- CuLa$_{2}$NZn in P4/mmm, no. 123: PET-OMat-S (machine-learned potential) volume 20.9 Å³ per atom
- CaCd$_{2}$Pt$_{4}$Y$_{3}$ in C2, no. 5: PET-OMAD-S (machine-learned potential) speed of sound (shear waves, polycrystal) 1.812 km s⁻¹, Debye temperature from elastic constants 219.0 K
- aluminum selenide in I4$_{1}$md, no. 109: r2SCAN+SOC formation energy from the elements -1.00 eV per atom [expt.: Al2Se3 (phase not stated): formation enthalpy -135 kcal/mol (298 K)]
- Ge$_{2}$LaSiTi in I$\bar{4}$m2, no. 119: HSE DOS within ~0.2 eV of E$_{F}$ 0.490 states/eV per atom
- sodium diselenide in Cmce, no. 64: HSE theoretical band gap E$_{g}$ 1.84 eV
- Lu$_{2}$MgO$_{6}$Si in I4/m, no. 87: r²SCAN static ε$_{r}$ 34.9
- NaLuTe2 in R-3m: r²SCAN volume 30.7 Å³ per atom
- Co$_{4}$MgY in F$\bar{4}$3m, no. 216: r²SCAN length of lattice vector a 7.019 Å, crystallographic density D$_{x}$ 6.703 g/cm³, average nearest-neighbour interatomic distance 2.623 Å